According to r2SCAN, the (101̄) surface plane of YZr₂N₃ in C2/m, No. 12 (remark: on (10−1), C next to Zr, H to N, Y and Zr) has a barrier to splitting gaseous CH4 in r2SCAN of 0.949 eV, a barrier to splitting adsorbed CH4 in r2SCAN of 1.09 eV and a transition-state energy for splitting CH4 in r2SCAN of 0.95 eV.
According to r2SCAN, the (101̄2) surface plane of Ba₈Nb₇O₂₄ in P3̄m1, No. 164 (remark: on (10−12), C next to Nb, H to Ba and Nb) has a barrier to splitting gaseous CH4 in r2SCAN of 0.274 eV, a barrier to splitting adsorbed CH4 in r2SCAN of 0.40 eV, a transition-state energy for splitting CH4 in r2SCAN of 0.27 eV and an energy of CH4's fragments side by side in r2SCAN of -0.09 eV.
At the r2SCAN level, the (111) surface plane of C54 titanium disilicide in Fddd, No. 70 (remark: on (111), C next to Ti, H to Si and Ti) shows a barrier to splitting gaseous CH4 in r2SCAN of 1.602 eV and a transition-state energy for splitting CH4 in r2SCAN of 1.60 eV.
At the r2SCAN level, the (001) surface of LiAcBi in P4/nmm (remark: on (001), next to Ac) shows a barrier to splitting gaseous CH4 in r2SCAN of 0.903 eV, a barrier to splitting adsorbed CH4 in r2SCAN of 1.01 eV, a transition-state energy for splitting CH4 in r2SCAN of 0.90 eV and an energy of CH4's fragments side by side in r2SCAN of -0.76 eV.